First-principles data

crystal; case; functional; remark; height of the boron atom over the uppermost atoms of the pristine surface [Å]; B displacement from the ideal lattice site [Å]; minimum B–Si interatomic distance [Å]; minimum B–Ta interatomic distance [Å]; Bader effective charge of B [e]; maximum host-atom displacement [Å]
B_Ta defect 4.2 Å beneath the Si-terminated (10-12) surface of TaSi2; off-site relaxation of B; rev-vdW-DF2; metastable, as the impurity lies lower away from the site; -3.73; 1.27; 2.00; 2.39; -0.95; 0.42